triclinic In₄Sn₃O₁₂ in P1, native O interstitial (Oᵢ), in the growth regime where the defect forms most readily
functional: r2SCAN with HSE06 band edges
formation energy with Fermi level in mid gap: 2.96 eV

Sr2TiO(PO4)2 in Cc, Ti on Sr's site, site 4a at 0 0.38 0.5
functional: r2SCAN with HSE06 band edges
remark: further charges may be stable
zero phonon line (hole capture at charge +1): 2.61 eV
relaxation energy (hole capture at charge +1): 1.13 eV
mean phonon energy (hole capture at charge +1): 76 meV
lower bound on the Huang Rhys factor (hole capture at charge +1): 14.8
classical barrier to nonradiative capture (hole capture at charge +1): 0.48 eV
emission peak if radiative (hole capture at charge +1): 1.47 eV

tetragonal Mg₂B₂₅(100) surface in P-4n2, a half-occupied layer of B termination above 2 B and B
functional: DFT (r2SCAN)
work function: 5.06 eV

triclinic InGa₇O₁₂ in P-1, missing Ga atom (v_{Ga}), most favourable growth environment for this defect, position 2i, (x, y, z) = (0.16, 0.67, 0.05)
functional: r2SCAN with HSE06 band edges
formation energy with Fermi level in mid gap: 5.51 eV